DFT results

crystal & symmetry & system & theory & remark & formation energy [eV] \\
\hline
monoclinic Al5Ni2 & C2/m & neutral aluminum monovacancy (V_Al) (next to 10 Al and 2 Ni), 28-site supercell, μ_Ni at the Ni-rich limit & TPSS & doubtful: it includes the strain energy of another functional's geometry & 0.68 \\